Computed values

Compound & Space group & System & Theory & Remark & Result \\
\hline
Ta$_2$PdSe$_6$ (tantalum palladium selenide) & C2/m & r²SCAN geometry, b < c < a setting & HSE06 & without dispersion, so weakly bound layers or chains may lie too far apart & ρ×λ figure of merit (constant mean free path, from the isotropic average of the conductivity tensor) 90.5 ×10⁻¹⁶ Ω m² \\
Ir-Sn compound IrSn$_4$ & Ccce & DFT-r2SCAN optimised structure, c$_0$ < a$_0$ < b$_0$ & r2SCAN & - & (ρ₀λ)_a, constant mean free path 17.6 ×10⁻¹⁶ Ω m²; ρ₀λ product along b (constant mean free path approximation) 24.0 ×10⁻¹⁶ Ω m²; ρ₀λ product along c (constant mean free path approximation) 18.2 ×10⁻¹⁶ Ω m²; ρ×λ figure of merit (constant mean free path, from the isotropic average of the conductivity tensor) 19.5 ×10⁻¹⁶ Ω m² \\